{"formula": "Ag2CdSiTeS3", "sg": "Cm", "xc": "r2SCAN+rVV10", "rigidity modulus [GPa]": 16, "Young's modulus [GPa]": 43}
{"formula": "LaMg4Rh2", "sg": "P42/mnm", "xc": "r²SCAN", "mean atomic volume [Å³ per atom]": 20.4}
{"formula": "Cu2MnTe3", "sg": "P21/m", "xc": "r²SCAN", "rigidity modulus [GPa]": 11, "Young's modulus [GPa]": 28}
{"formula": "Sc5MgIn3", "sg": "P63/mcm", "xc": "r²SCAN", "mean atomic volume [Å³ per atom]": 22.8}
{"formula": "Li2PbSiS4", "sg": "I-42m", "xc": "r2SCAN's bands fitted to HSE06's (with spin-orbit coupling)", "Eg of the adopted band structure in HSE06 with spin-orbit interaction [eV]": 2.14}
{"formula": "SrNd3Ni2O8", "sg": "Amm2", "xc": "r2SCAN+U", "remark": "without LO-TO splitting", "highest Γ-point phonon frequency [cm^-1]": 721}
{"formula": "magnesium aluminium oxide spinel", "xc": "an optimally tuned hybrid (PBE-based)", "calculated Eg^dir − Eg (optimally tuned hybrid) [eV]": 0.01, "tuned percentage of short-range HF exchange [%]": 36.1, "spread Ω of the Wannier function used in the optimal tuning [Å²]": 0.85}
{"formula": "Zr6C5", "sg": "C2/m", "xc": "r²SCAN", "ρ [g/cc]": 6.39, "E_hull (compound itself excluded from the hull) [meV atom⁻¹]": -15, "cohesive energy [eV/atom]": 7.53, "total DOS at the Fermi energy [per eV per atom]": 0.23}
{"formula": "ordered Mg0.8Zn0.2Se", "sg": "R3m", "xc": "Boltzmann equation in r2SCAN", "fraction of the phonon thermal conductivity carried by interband tunneling at 300 K (r2SCAN BTE) [%]": 0.92, "r2SCAN Boltzmann-transport lattice thermal conductivity anisotropy (highest/lowest direction) at 300 K": 1.41, "smallest principal value of the lattice thermal conductivity tensor at 300 K from the Boltzmann transport equation with r²SCAN [W/m-K]": 11.01, "mean phonon Γ/ω at 300 K (r2SCAN BTE) [%]": 0.81, "r²SCAN-calculated mean κph at 300 K [W/m-K]": 14.0}
{"formula": "Tm10In3Sb3", "sg": "P-62m", "xc": "r2SCAN+rVV10", "remark": "4f levels left out", "calculated VBM–CBM gap [eV]": 0.00}
{"formula": "Ge2Te3", "sg": "P-31m", "xc": "Boltzmann equation in r2SCAN+D4", "fraction of the phonon thermal conductivity carried by interband tunneling at 300 K (r2SCAN BTE) [%]": 6.25, "mean relative phonon linewidth at 300 K (dispersion-corrected r2SCAN) [%]": 2.8}
{"formula": "BaPtGe", "sg": "P213", "xc": "the Boltzmann equation for a metal (r2SCAN, scaled by Ziman's formula, with PBEsol's spin-orbit correction)", "electrical resistivity due to phonon scattering at 77 K in the Ziman approximation, using r2SCAN with any correction for spin-orbit interaction [uOhm cm]": 7.73}